First-principles data

Mo2As2P in Cm, no. 8 by DFT (LDA) (remark: doubtful: it includes the strain energy of another functional's geometry) → alloy formation enthalpy from the C2/m parent compounds Mo2P3 and Mo2As3 8.947 meV atom⁻¹